1. C (Fd$\bar{3}$m, No. 227), Al–Mg complex ($\mathrm{Al_{C}}$–$\mathrm{Mg_{C}}$), charge-state-specific ground-state geometry: HSE06 E$_{f}$(strained) − E$_{f}$(unstrained) for q = +1 at E$_{F}$ = E$_{VBM}$, hydrostatic ΔV/V$_{0}$ = -1.5% 741 meV, E$_{f}$(strained) − E$_{f}$(unstrained) for q = +1 at E$_{F}$ = E$_{VBM}$, hydrostatic ΔV/V$_{0}$ = +1.5% -728 meV, ΔE$_{f}$ at -2% biaxial strain in the (001) plane, lowest-energy defect orientation, q = +1, E$_{F}$ = E$_{VBM}$ 1854 meV, ΔE$_{f}$ at +2% biaxial strain in the (001) plane, lowest-energy defect orientation, q = +1, E$_{F}$ = E$_{VBM}$ -1481 meV, change in defect formation energy at -1% strain under uniaxial stress along [110] for charge state +1, most favorable orientation, Fermi level at the VBM 400 meV, change in defect formation energy at +1% strain under uniaxial stress along [110] for charge state +1, most favorable orientation, Fermi level at the VBM -447 meV